| formula | space group | functional | remark | energy of formation [eV per atom] |
|---|---|---|---|---|
| ordered Al$_{0.5}$In$_{0.5}$As | P3m1 | DFT (LDA) | doubtful: it includes the strain energy of another functional's geometry | -0.15 |